Simulation summary

With r2SCAN+rVV10, we obtain for the band of the Hf-O stretch of O bonded to two Al and Hf (mixed with the Al-O stretch of O bonded to two Al and Hf; one mode per cell) at the reacting site after the step O-H* + HfBr4 → O-HfBr3* + HBr on hydroxylated α-Al2O3(0001), with 15.3 bridging OH per nm² (1.4 nm² cell) (remark: such values missed their lab check in r2SCAN+rVV10; the product may have lower forms) a harmonic wavenumber of 762 cm-1 and a harmonic wavenumber with D in place of H of 759 cm-1.
With rev-vdW-DF2, we obtain for the band of the rock of CH3 bonded to Si (mixed with the antisymmetric Si-C stretch of CH3 bonded to Si; the 3rd highest in wavenumber of 3 such; 2 modes per cell) at the reacting site before the step O-SiMe3* + HfCl4 → O-HfCl3* + SiMe3Cl (earlier: SiMe3(NMe2) binds at O-H and loses NMe2 as HNMe2) on α-cristobalite SiO2(101) slab bearing 4.9 single silanols (≡Si-OH) per square nanometer of surface (slab model with a cell area of 1.6 nm²) (remark: such values missed their lab check in r2SCAN+rVV10; less sure, as it couples to atoms that were held) a harmonic wavenumber (intensity-weighted mean) of 659 cm-1.
Calculations on the band of the C-C stretch of CH bonded to two C and Rh (mixed with the skeletal bend at Rh bonded to two C and 9 Rh; the 2nd highest in wavenumber of 3 such; one mode per cell) at the reacting site after the step RuCp2 → Ru(C5H5)* + C5H5* on bare Rh(111) surface (slab model with a cell area of 1.0 nm²) with rev-vdW-DF2 (remark: such values missed their lab check in r2SCAN+rVV10; the product may have lower forms) yield a harmonic wavenumber of 971 cm-1.
Calculations on the band of the antisymmetric deformation of SiH3 bonded to Ge (2 modes per cell) at the reacting site after the step SiH4(g) → SiH3* + H* (at the two atoms of one dimer (bare Ge and bare Ge)) on otherwise Cl-terminated Ge(001)-2×1 (slab model with a cell area of 2.6 nm²) with r2SCAN+rVV10 (remark: the product may have lower forms) yield a harmonic wavenumber (intensity-weighted mean) of 930 cm-1 and a harmonic wavenumber with D in place of H of 667 cm-1.
Calculations on the band of the scissor of NH2 bonded to Si (2 modes per cell) at the reacting site before the step N-H* + SiMe3(NMe2) → N-SiMe3* + HNMe2 on β-Si3N4(10-10) with NH2 and NH coverages of 4.5 and 4.5 nm⁻² (slab model with a cell area of 1.3 nm²) with rev-vdW-DF2 (remark: such values missed their lab check in r2SCAN+rVV10) yield a harmonic wavenumber (intensity-weighted mean) of 1542 cm-1.
Calculations on the band of the Mo-O stretch of O bonded to C and three Mo (mixed with the skeletal bend at Mo bonded to 10 Mo and O; the lower in wavenumber of 2 such; one mode per cell) at the reacting site before the step OMe* → H2C=O* + H* (earlier: OMe is adsorbed alone) on bare Mo(110) surface (slab model with a cell area of 1.1 nm²) with rev-vdW-DF2 (remark: such values missed their lab check in r2SCAN+rVV10) yield a harmonic wavenumber of 317 cm-1.
With r2SCAN, we obtain for Si on La's site next to a vacancy of O in hexagonal La2O3 (space group P-3m1) (charge +3, at a 4-fold site of O, 6-fold site of O and a 4-fold site of O, C1 symmetry, local vibrational mode: the 4th highest of 4) (remark: its lab check passed, but had no case like this) a harmonic wavenumber of 766 cm-1 and a harmonic wavenumber (³⁰Si in place of ²⁸Si at the defect's Si) of 758 cm-1.
Calculations on P on the Si site next to Cl on the C site in 4H-carborundum (space group P63mc) (4H polytype, charge 0, Cs symmetry, local vibrational mode: the 2nd highest of 3, mostly of atoms other than the defect's P, in a phonon gap) with HSE06 at r2SCAN's lattice (remark: its lab check passed, but had no case like this) yield a harmonic wavenumber of 676 cm-1.